DFT results

r²SCAN run on Ca2GaSb(BO3)4 (P-1) finished: crystal density = 3.98 g/cm^3, energy relative to the most stable decomposition products = 11 meV per atom, cohesive energy per atom = 6.01 eV per atom
HSE run on MoO2 (Pnma) finished: calculated direct band gap = 1.64 eV
a fit to the RPA's screening (on r2SCAN's bands) run on ZnGa3ON3 (P1) finished: range-separation parameter = 1.40 Å⁻¹
r2SCAN+rVV10 run on CsGaSi3P4 (P2_1/m), (001)-oriented surface finished: semilocal ionisation potential IP = E_vac − EV = 1.56 eV, electron affinity at the semilocal level = -0.04 eV
r²SCAN run on TaRu3 (Pm-3m) finished: surface energy of the most stable facet and termination = 2.49 J/m^2, work function of the most stable termination of the lowest-energy surface = 4.71 eV
r²SCAN run on Li3Pd2H3 (I4/mmm) finished: mean surface energy of the equilibrium morphology = 0.53 J/m^2, relative area of the most exposed facet family in the Wulff construction = 44 %, flatness of the Wulff polyhedron = 1.91, elongation of the Wulff polyhedron = 1, sphericity of the Wulff shape = 0.83, ΔEf (5 nm particle) = -0.381 eV per atom
r²SCAN run on VWC2 (P6_3/mmc) finished: bulk elastic modulus = 343 GPa
r2SCAN+rVV10 run on AgAl5S8 (F-43m) finished: G-modulus = 37 GPa, modulus of elasticity = 98 GPa
HSEsol run on Cu2InGaTe4 (I-42m) finished: enthalpy of formation = -0.4 eV per atom
PBE0 run on Sr16AlHf7O32 (Pm) (remark: the magnetic order is undecided) finished: maximum atomic magnetic moment μ_max = 0.54 Bohr magnetons, volume magnetization μ0M = 0.01 T
HSE run on LiCu2SbO4 (C2/c) finished: calculated direct band gap = 1.95 eV, calculated electronic band gap Eg with SOC included = 1.91 eV
r²SCAN run on LiMgOF (P4/mmm), (210)-oriented surface finished: γ_surf = 0.4 J/m^2
HSE06, as a correction to r2SCAN+rVV10 run on BaCu2TiS4 (P222_1), (001)-oriented surface, atoms: as cut finished: HSE06 ionization potential = 1.83 eV, depth of the HSE06 conduction band minimum below the vacuum level = -0.37 eV
r2SCAN+rVV10 run on CsBiTe2 (C2/c), (110) surface finished: γ_surf = 0.1 J/m^2
HSE run on chalcopyrite AgGaS2 (I-42d) finished: calculated direct band gap = 2.25 eV, calculated electronic band gap Eg with SOC included = 2.24 eV; vs observed: band gap = 2.64 eV (chalcopyrite), band gap = 2.69 eV (chalcopyrite, 300 K, direct)
r²SCAN run on corundum-type V2O3 finished: G-modulus = 91 GPa, modulus of elasticity = 237 GPa; vs observed: shear modulus = 80.18 GPa (α-Al2O3 type (trigonal), single crystal, 273 K, Hill average, ultrasonic pulse)
r²SCAN run on Ta2Ru2SnTe (I-42d) finished: bulk elastic modulus = 185 GPa
r²SCAN run on Ca4MnSi3 (I4/mcm), (103) surface finished: γ_surf = 0.9 J/m^2
RPBE run on Ca2Pd3Ag14 (R-3m) (remark: −0.21 eV on another face) finished: RPBE-calculated oxygen adsorption energy ΔE_O* = 0.72 eV
r²SCAN run on Ni2PdGa3 (Cmmm) finished: crystal density = 7.97 g/cm^3, energy relative to the most stable decomposition products = 66 meV per atom, cohesive energy per atom = 4.06 eV per atom, DOS at the Fermi level = 0.40 per eV per atom
r2SCAN+U+rVV10 run on Li2MoO4 (Pnma), (100) surface finished: ionization potential (IP) = 7.4 eV
r²SCAN run on cubic double perovskite Ba2MgWO6, (110)-oriented surface finished: ionization potential (IP) = 5.8 eV
r²SCAN run on MgPdTeO6 (P-31c) finished: G-modulus = 73 GPa, modulus of elasticity = 186 GPa
r²SCAN run on Hf12N13 (P-1) finished: crystal density = 12.94 g/cm^3, energy relative to the most stable decomposition products = 10 meV per atom, cohesive energy per atom = 7.45 eV per atom, DOS at the Fermi level = 0.25 per eV per atom
r²SCAN run on Sc6Hf2CrC8 (P-31m) finished: crystal density = 5.87 g/cm^3, cohesive energy per atom = 6.48 eV per atom, DOS at the Fermi level = 0.249 per eV per atom
r²SCAN run on BaAuH (P4/nmm), (001)-oriented surface (remark: perhaps lowered by a distortion) finished: γ_surf = 0.4 J/m^2
r²SCAN run on Ca2Pt4Ge3 (Cmce) finished: mean formation energy of a set of vacancies = 0.63 eV
HSE run on V3(PO4)2 (P2_1/c) finished: enthalpy of formation = -2.5 eV per atom
HSE run on Pb2CdS3 (P3m1) finished: calculated direct band gap = 1.67 eV, calculated electronic band gap Eg with SOC included = 1.19 eV
r2SCAN+rVV10 run on Zn5P2Se2 (P-4m2) finished: enthalpy of formation = -0.5 eV per atom
r2SCAN+U run on La2CoHfO6 (C2/m) finished: crystal density = 7.66 g/cm^3, energy relative to the most stable decomposition products = 22 meV per atom
r²SCAN run on Sr2ZrSnSi2O10 (P-1), (110)-oriented surface, against: GaN finished: electron affinity at the semilocal level = 2.08 eV